compound & system & theory & remark & core-hole screening contribution to the Zn 2p3/2 BE shift relative to the substrate signal [eV] \\
\hline
hydroxyl-terminated wurtzite ZnO(0001) with bridging OH at a surface density of 5.6 nm⁻² & surface Zn atom (bonded to 3 O, and to O of the adsorbate; 1.2 Å below the adsorbate-free surface's top heavy atom) beside the adsorbed product of the step O-InMe(dmp)* + H2O → O-In(OH)(dmp)* + CH4 (earlier: InMe2(dmp) binds at O-H and loses Me as CH4; dmp = 3-dimethylaminopropyl), adsorption density 0.92 nm⁻² & r²SCAN ΔSCF on r²SCAN+rVV10 geometries & its lab check passed, but had no case like this; the slab has an unscreened polarization field; the product may have lower forms & 0.26 \\